formula  space group  case  method  result
TaTiRu2Co2  Imm2, no. 44  -  TPSS  N(E) within ~0.2 eV of EF 1.224 states/eV per atom
yttria  P2_1/m, no. 11  (010) biaxial strain, ε = +1.5%  GGA-PBE  hole effective mass (harmonic mean over directions) 1.231 m₀
W4Mo  I4/m, no. 87  -  EAM (force field)  mean atomic volume 15.9 Å3/atom
lanthanum yttrium oxide  P3m1, no. 156  at 5 GPa  GW (G0W0@PBE)  computed band-gap energy 5.89 eV